First-principles data

formula, space group, theory, result
Li2Rh3B2, Pbam, r²SCAN, main component V_zz of the EFG tensor at Li 0.14 ×10²¹ V/m²; lithium electric field gradient (EFG) asymmetry parameter 0.53; abs(C_Q) for Li 0.139 MHz; frequency of the uppermost Li NQR line 0.072 MHz; main component V_zz of the EFG tensor at B -0.15 ×10²¹ V/m²; boron electric field gradient (EFG) asymmetry parameter 0.95
C15H19AgBrN3O, P-1, r2SCAN+rVV10, main component V_zz of the EFG tensor at Ag -23.2 ×10²¹ V/m²; silver electric field gradient (EFG) asymmetry parameter 0.50; main component V_zz of the EFG tensor at O -17.5 ×10²¹ V/m²; oxygen electric field gradient (EFG) asymmetry parameter 0.30; abs(C_Q) for O 10.9 MHz; frequency of the uppermost O NQR line 3.20 MHz
Mg4RhGa, I4/mcm, r²SCAN, main component V_zz of the EFG tensor at Ga -6.53 ×10²¹ V/m²; gallium electric field gradient (EFG) asymmetry parameter 0.00; abs(C_Q) for Ga 27.0 MHz; frequency of the uppermost Ga NQR line 13.5 MHz
TlCaZnBr5, C2/c, r2SCAN+rVV10, main component V_zz of the EFG tensor at Tl 13.8 ×10²¹ V/m²; thallium electric field gradient (EFG) asymmetry parameter 0.27; main component V_zz of the EFG tensor at Ca -2.63 ×10²¹ V/m²; calcium electric field gradient (EFG) asymmetry parameter 0.15; abs(C_Q) for Ca 2.59 MHz; frequency of the uppermost Ca NQR line 0.554 MHz
La2PdAg, P2_1/m, r²SCAN, main component V_zz of the EFG tensor at Pd 5.53 ×10²¹ V/m²; palladium electric field gradient (EFG) asymmetry parameter 0.37; abs(C_Q) for Pd 88.3 MHz; frequency of the uppermost Pd NQR line 25.8 MHz; main component V_zz of the EFG tensor at Ag 6.75 ×10²¹ V/m²; silver electric field gradient (EFG) asymmetry parameter 0.33
MgFe2Pd8, C2/m, r²SCAN, main component V_zz of the EFG tensor at Mg -0.49 ×10²¹ V/m²; magnesium electric field gradient (EFG) asymmetry parameter 0.25; abs(C_Q) for Mg 2.34 MHz; frequency of the uppermost Mg NQR line 0.695 MHz; main component V_zz of the EFG tensor at Fe -1.65 ×10²¹ V/m²; iron electric field gradient (EFG) asymmetry parameter 0.91
Ba4Zn6F19, I23, r²SCAN, main component V_zz of the EFG tensor at Ba 4.04 ×10²¹ V/m²; barium electric field gradient (EFG) asymmetry parameter 0.00; abs(C_Q) for Ba 23.1 MHz; frequency of the uppermost Ba NQR line 11.5 MHz; main component V_zz of the EFG tensor at Zn 1.90 ×10²¹ V/m²; zinc electric field gradient (EFG) asymmetry parameter 0.46
K3VO3Se, P2_1/m, r²SCAN, main component V_zz of the EFG tensor at V 6.38 ×10²¹ V/m²; vanadium electric field gradient (EFG) asymmetry parameter 0.09; abs(C_Q) for V 8.02 MHz; frequency of the uppermost V NQR line 1.72 MHz; main component V_zz of the EFG tensor at Se 11.4 ×10²¹ V/m²; selenium electric field gradient (EFG) asymmetry parameter 0.13
ZnP3, Pmmn, r²SCAN, main component V_zz of the EFG tensor at Zn -0.73 ×10²¹ V/m²; zinc electric field gradient (EFG) asymmetry parameter 0.84; abs(C_Q) for Zn 2.14 MHz; frequency of the uppermost Zn NQR line 0.582 MHz
Sc6CoGa2, P-62m, r²SCAN, main component V_zz of the EFG tensor at Co 9.82 ×10²¹ V/m²; cobalt electric field gradient (EFG) asymmetry parameter 0.00; abs(C_Q) for Co 99.8 MHz; frequency of the uppermost Co NQR line 21.4 MHz; main component V_zz of the EFG tensor at Ga 11.0 ×10²¹ V/m²; gallium electric field gradient (EFG) asymmetry parameter 0.00
GdCmV2O8, I-4m2, r²SCAN, main component V_zz of the EFG tensor at Gd 4.57 ×10²¹ V/m²; gadolinium electric field gradient (EFG) asymmetry parameter 0.00; abs(C_Q) for Gd 140 MHz; frequency of the uppermost Gd NQR line 70.2 MHz
SrZrCu4Al2, P-6m2, r²SCAN, main component V_zz of the EFG tensor at Sr -2.61 ×10²¹ V/m²; strontium electric field gradient (EFG) asymmetry parameter 0.00; abs(C_Q) for Sr 19.2 MHz; frequency of the uppermost Sr NQR line 3.21 MHz; main component V_zz of the EFG tensor at Zr -2.94 ×10²¹ V/m²; zirconium electric field gradient (EFG) asymmetry parameter 0.00
Cd2MnSbO6, C2/m, r2SCAN+U, main component V_zz of the EFG tensor at Cd -9.50 ×10²¹ V/m²; cadmium electric field gradient (EFG) asymmetry parameter 0.30; main component V_zz of the EFG tensor at Mn -1.28 ×10²¹ V/m²; manganese electric field gradient (EFG) asymmetry parameter 0.07; abs(C_Q) for Mn 10.2 MHz; frequency of the uppermost Mn NQR line 3.07 MHz
SrCoP, P4/nmm, r2SCAN+rVV10, main component V_zz of the EFG tensor at Sr -4.42 ×10²¹ V/m²; strontium electric field gradient (EFG) asymmetry parameter 0.00; abs(C_Q) for Sr 32.6 MHz; frequency of the uppermost Sr NQR line 5.43 MHz; main component V_zz of the EFG tensor at Co -2.21 ×10²¹ V/m²; cobalt electric field gradient (EFG) asymmetry parameter 0.00
Mg8Pt2Cu, C2/m, r²SCAN, main component V_zz of the EFG tensor at Cu -1.44 ×10²¹ V/m²; copper electric field gradient (EFG) asymmetry parameter 0.84; abs(C_Q) for Cu 7.63 MHz; frequency of the uppermost Cu NQR line 4.24 MHz
Nb4FeSi, P4/mcc, r²SCAN, main component V_zz of the EFG tensor at Nb 4.46 ×10²¹ V/m²; niobium electric field gradient (EFG) asymmetry parameter 0.16; abs(C_Q) for Nb 34.5 MHz; frequency of the uppermost Nb NQR line 5.74 MHz; main component V_zz of the EFG tensor at Fe 0.83 ×10²¹ V/m²; iron electric field gradient (EFG) asymmetry parameter 0.00
cubic double perovskite Sr2ZnMoO6, -, r²SCAN, main component V_zz of the EFG tensor at Sr 0.00 ×10²¹ V/m²; main component V_zz of the EFG tensor at Zn 0.00 ×10²¹ V/m²; main component V_zz of the EFG tensor at Mo 0.00 ×10²¹ V/m²; main component V_zz of the EFG tensor at O 1.90 ×10²¹ V/m²; oxygen electric field gradient (EFG) asymmetry parameter 0.00; abs(C_Q) for O 1.17 MHz
AsTe, C2, r2SCAN+rVV10, main component V_zz of the EFG tensor at As -14.7 ×10²¹ V/m²; arsenic electric field gradient (EFG) asymmetry parameter 0.45; abs(C_Q) for As 111 MHz; frequency of the uppermost As NQR line 57.1 MHz; main component V_zz of the EFG tensor at Te -67.8 ×10²¹ V/m²; tellurium electric field gradient (EFG) asymmetry parameter 0.26
CaFeOS, P6_3mc, r²SCAN, main component V_zz of the EFG tensor at O 1.89 ×10²¹ V/m²; oxygen electric field gradient (EFG) asymmetry parameter 0.13; abs(C_Q) for O 1.17 MHz; frequency of the uppermost O NQR line 0.350 MHz; main component V_zz of the EFG tensor at S -1.42 ×10²¹ V/m²; sulfur electric field gradient (EFG) asymmetry parameter 0.22
Ge2SiSe6, C2/c, r2SCAN+rVV10, main component V_zz of the EFG tensor at Ge -2.66 ×10²¹ V/m²; germanium electric field gradient (EFG) asymmetry parameter 0.66; abs(C_Q) for Ge 12.6 MHz; frequency of the uppermost Ge NQR line 2.03 MHz; main component V_zz of the EFG tensor at Si -1.02 ×10²¹ V/m²; silicon electric field gradient (EFG) asymmetry parameter 0.22
Rh5Sn, C2/m, r²SCAN, main component V_zz of the EFG tensor at Sn -2.68 ×10²¹ V/m²; tin electric field gradient (EFG) asymmetry parameter 0.26
δ-NbNi3, -, r²SCAN, main component V_zz of the EFG tensor at Nb 3.71 ×10²¹ V/m²; niobium electric field gradient (EFG) asymmetry parameter 0.17; abs(C_Q) for Nb 28.7 MHz; frequency of the uppermost Nb NQR line 4.78 MHz
Sr2CdSnCl8, P2/m, r2SCAN+rVV10, main component V_zz of the EFG tensor at Sn 4.18 ×10²¹ V/m²; tin electric field gradient (EFG) asymmetry parameter 0.04
Y5ScAl6, Immm, r²SCAN, main component V_zz of the EFG tensor at Sc -0.43 ×10²¹ V/m²; scandium electric field gradient (EFG) asymmetry parameter 0.10; abs(C_Q) for Sc 2.26 MHz; frequency of the uppermost Sc NQR line 0.485 MHz
AgGa2Al5, I4/mmm, r²SCAN, main component V_zz of the EFG tensor at Ag -1.29 ×10²¹ V/m²; silver electric field gradient (EFG) asymmetry parameter 0.06; main component V_zz of the EFG tensor at Ga 1.54 ×10²¹ V/m²; gallium electric field gradient (EFG) asymmetry parameter 0.17; abs(C_Q) for Ga 6.35 MHz; frequency of the uppermost Ga NQR line 3.19 MHz
Nb6Mo5Co, Immm, r²SCAN, main component V_zz of the EFG tensor at Co 1.31 ×10²¹ V/m²; cobalt electric field gradient (EFG) asymmetry parameter 0.03; abs(C_Q) for Co 13.3 MHz; frequency of the uppermost Co NQR line 2.85 MHz
C15H16INO3, P2_1, r2SCAN+rVV10, main component V_zz of the EFG tensor at N -8.16 ×10²¹ V/m²; nitrogen electric field gradient (EFG) asymmetry parameter 0.05; abs(C_Q) for N 4.03 MHz; frequency of the uppermost N NQR line 3.08 MHz; main component V_zz of the EFG tensor at I 111 ×10²¹ V/m²; iodine electric field gradient (EFG) asymmetry parameter 0.09
TlCuTiSe3, P2_1/m, r²SCAN, main component V_zz of the EFG tensor at Ti -2.46 ×10²¹ V/m²; titanium electric field gradient (EFG) asymmetry parameter 0.17; abs(C_Q) for Ti 14.7 MHz; frequency of the uppermost Ti NQR line 3.14 MHz
KAgMn2Br6, C2/c, r2SCAN+U+rVV10, main component V_zz of the EFG tensor at Mn -1.28 ×10²¹ V/m²; manganese electric field gradient (EFG) asymmetry parameter 0.98; abs(C_Q) for Mn 10.2 MHz; frequency of the uppermost Mn NQR line 2.71 MHz
CaAuInGa, Cmc2_1, r²SCAN, main component V_zz of the EFG tensor at Ca 1.89 ×10²¹ V/m²; calcium electric field gradient (EFG) asymmetry parameter 0.61; abs(C_Q) for Ca 1.87 MHz; frequency of the uppermost Ca NQR line 0.385 MHz; main component V_zz of the EFG tensor at In 3.70 ×10²¹ V/m²; indium electric field gradient (EFG) asymmetry parameter 0.85
Tl6MnCl8, Fm-3m, r2SCAN+U+rVV10, main component V_zz of the EFG tensor at Tl 7.80 ×10²¹ V/m²; thallium electric field gradient (EFG) asymmetry parameter 0.43; main component V_zz of the EFG tensor at Mn 0.00 ×10²¹ V/m²
CsAc(CO3)2, C2/c, r²SCAN, main component V_zz of the EFG tensor at Cs -3.50 ×10²¹ V/m²; cesium electric field gradient (EFG) asymmetry parameter 0.80; abs(C_Q) for Cs 0.291 MHz; frequency of the uppermost Cs NQR line 0.058 MHz; main component V_zz of the EFG tensor at Ac -14.2 ×10²¹ V/m²; actinium electric field gradient (EFG) asymmetry parameter 0.83